First-principles data

reaction Mo(PhEt)2* → Mo(PhEt)* + PhEt* on Mo(110) precovered with 0.6 PhEt per nm², 1.75 nm² cell, PhEt: ethylbenzene | optB88-vdW//rev-vdW-DF2 (remark: the same calculation in rev-vdW-DF2 missed its lab check on clean surfaces' barriers; the path may rise further; only an estimate, as no saddle converged) | activation barrier from the adsorbed reactant: 1.01 eV
MgCl2(10-14), reaction Mg* + 2 Cl* + CNCH3(g) → Mg vacancy + MgCl2(CNCH3)(g) at a top Mg atom (originally bonded to 5 Cl), 1.56 nm² cell | r²SCAN+rVV10 (remark: not checked against measurements) | overall reaction energy per atom removed: 2.27 eV